Computed values

Calculations on barium substituting for zirconium in HZO (HfZrO4) (P-1) (ordered structure, atoms exchanged with the bulk elements) with HSE06 (remark: a hybrid suits this metal reservoir poorly; not checked against measurements) yield a defect formation energy E^f for a mid-gap Fermi level of 6.74 eV, a preferred defect charge q with the electron chemical potential at mid-gap of -2 e, a formation energy E_f of the defect with charge +4 for a Fermi level at the top of the valence band of 5.27 eV, a formation energy E_f of the defect with charge 0 for a Fermi level at the top of the valence band of 8.95 eV and a formation energy E_f of the defect with charge -2 for a Fermi level at the top of the valence band of 12.19 eV.
Calculations on a defect pair of yttrium substituting for hafnium and fluorine substituting for oxygen in baddeleyite-type hafnium oxide (charge +1, spin 1/2, on the O site with 3 Hf at a mean 2.08 Å, about C1 symmetry, nucleus: O with 3 Hf at 2.06 to 2.17 Å, 2.51 Å from the atom with the most spin) with r2SCAN on HSE06 geometries (remark: in a test radical the isotropic part was over 25% off the all-electron value) yield an isotropic ¹⁷O hyperfine constant A_iso of -37.2 MHz and an anisotropic part b of the ¹⁷O hyperfine interaction (A∥ = a_iso + 2b) of -32.9 MHz.
Calculations on the reaction O-H* + Si2Cl6 → O-Si(SiCl3)Cl2* + HCl (first ligand exchange; SiCl3 = trichlorosilyl) on α-quartz SiO2(10-10) with 7.6 vicinal silanols per nm² (1.31 nm² cell) with r2SCAN+rVV10 yield a post-step minus pre-step surface dipole moment per cell (outward positive, any released gas excluded) of 0.19 e Å.
With r2SCAN+rVV10, we obtain for the reaction O(surface) + 1/2 S2(g) → S(surface) + 1/2 O2(g) on initially bare rutile TiO2(110), after replacing 1.7 O per nm² by S (1.15 nm² slab cell) (remark: not checked against measurements; sensitive to the slab's thickness) an avg. reaction energy, zero to current coverage of 2.35 eV.
With ωB97X-D3(BJ), we obtain for gaseous YCl2(NMe2)⁺ (doublet, cation of: dichloro(dimethylamido)yttrium) a zero-point vibrational energy of 2.242 eV.
With r2SCAN, we obtain for C on O's site with added H near the interface of amorphous SiO2 on amorphous InGaZnO4 (model 2) (3.4 Å into the amorphous InGaZnO4 from interface 2) (remark: one site in one model; includes a wider rearrangement of the stack; its depth differs with its charge; the passivant doesn't stay bonded at the defect; an unsure charge correction; not checked against measurements) an energy required to remove the H atom to a free atom, with the Fermi level at the CBM of amorphous InGaZnO4 of 2.73 eV.
Calculations on an In atom (bonded to 5 O and 1 H; to 6 O without the defect; 2.31 Å from the defect) at an O vacancy holding one H (charge +1; as H on metal; the missing O was bonded to 3 In and 1 Ga; nearest metals Ga at 1.9 Å, In at 2.1 Å, In at 2.3 Å, In at 2.7 Å and In at 3.6 Å) in amorphous In-Ga mixed oxide with a molar In-to-Ga ratio of 1:2 with HSE06 on r2SCAN geometries (remark: such values missed their lab check, which had only other elements; a learned potential made the glass) yield an indium-115 quadrupolar coupling C_Q of 337 MHz.
Calculations on a defect pair of scandium substituting for gallium and lithium substituting for gallium in wurtzite gallium nitride (N↑ − N↓ equivalent to 3 μB at q = +1 and 2 μB at q = 0) with HSE06 (remark: the same atoms are lower as another defect; the spin is unsure; such energies were too low in their lab check) yield a vertical emission energy for radiative capture of an electron by the defect in charge state +1 of 2.55 eV and a vertical excitation energy from the VBM to the defect level, initial charge state +1 of 0.66 eV.
Calculations on gaseous SiI(OMe)3 (name: iodotrimethoxysilane) with binary-encounter-Bethe (BEB) theory on Hartree-Fock orbitals with an ωB97M-V threshold (remark: this method missed its lab check) yield a maximum total EI cross section of 19.7 Å².
Calculations on H* on Al/Rh-terminated RhAl(110) with 4.0 Al(CH3)* per nm² (slab cell with a surface area of 1.01 nm²) with rev-vdW-DF2 yield a smallest bond length between H of the adsorbate and Rh of the surface of 1.87 angstrom and a smallest bond length between H of the adsorbate and Al of the surface of 1.97 angstrom.
Calculations on the dissociation of adsorbed SiCl4 into adsorbed SiCl3 and adsorbed Cl on the Si-terminated (10-12) surface of NbSi2 precovered with 9.1 Cl per nm² (slab cell with a surface area of 1.53 nm²) with rev-vdW-DF2 (remark: this method missed its lab check on clean surfaces' barriers; the surface itself rearranges; the layer rearranges into a lower form than its reference; the layer has a lower arrangement that the search missed; the barrier may be too high, as the path starts above the reactants' lowest state; counts from the reactant's rearranged layer; the top may be too high, as its layer is in a higher form than the reactant's; the search may have missed a lower arrangement of the layer; may include a further rebuilding of the surface; the barrier may be too low, as DFT didn't follow the whole path) yield an energy barrier for the surface reaction from the adsorbed initial state of 2.15 eV.
With r2SCAN on HSE06 geometries, we obtain for iridium substituting for aluminum in wurtzite aluminum nitride (charge -2, spin 1, about C3v symmetry, nucleus: Al with 4 N at 1.84 to 1.92 Å, 2.76 Å from the atom with the most spin, mean of 3 alike) a ²⁷Al CQ of -4.48 MHz and a spin density integrated over the atom's Voronoi cell of 0.017 electrons.
With r2SCAN, we obtain for an O atom (bonded to 1 In and 2 Ga; 2.38 Å from the defect) at interstitial H (charge -1; as H on metal; nearest metals Ga at 1.5 Å, In at 2.5 Å, Ga at 2.8 Å, Ga at 2.9 Å and Ga at 3.2 Å) in amorphous In-Ga mixed oxide with a molar In-to-Ga ratio of 1:5 (remark: not checked against measurements; a learned potential made the glass; usually not the lowest form at this charge; without the cell's charged background, about 0.2 eV higher per unit of positive charge; with the core hole its sign may differ) an O 1s binding energy shift in the initial-state approximation, relative to the O mean in the pristine film of -0.11 eV and an initial-state O 1s core-level shift (CLS) from the same atom's binding energy in the pristine structure of -0.10 eV.
With r2SCAN ΔSCF on r2SCAN+rVV10 geometries, we obtain for an N atom (in C6H18HfN3; bonded to 2 C and Hf, and to Ge of the surface) of the adsorbed product of the step Hf(NMe2)3* → Hf(NMe2)2* + NMe2* (earlier: Hf(NMe2)4 dissociates at its bond to NMe2) on clean (100) surface of germanium with p(2×2) ordering of buckled dimers (coverage = 0.78/nm2) (remark: its lab check passed, but had no case like this; the product may have lower forms) a N 1s BE (vs. E_vac of the adsorbate-free surface, one-point calibration to experiment) of 404.27 eV.
With r2SCAN+rVV10, we obtain for a gain peak (mostly the antisymmetric N-H stretch of weakly hydrogen-bonded NH2 bonded to Hf and Si) in the infrared difference spectrum (after less before, reacting groups only, field normal to the surface, 20 cm-1 line width) of the step N-H* + HfBr4 → N-HfBr3* + HBr on (0001) face of beta-Si3N4 carrying 6.0 NH2 sites and 6.0 NH sites per nm² (1.5 nm² per periodic cell) (remark: such values missed their lab check in r2SCAN+rVV10; the product may have lower forms) a harmonic vibrational wavenumber ν̃ of 3526 cm⁻¹.
With BEEF-vdW on rev-vdW-DF2 geometries, we obtain for an ordered monolayer of the amine C18H39N (R-NH2 → RNH2*, R = octadecyl) on clean Ni(111) (packing density 3.85 molecules/nm², 1 per supercell) (remark: not checked against measurements) a SAM formation energy per molecule vs the unfunctionalized surface and gas-phase precursor (negative if exothermic) of -1.59 eV and a WF of the uncoated surface of 5.28 eV.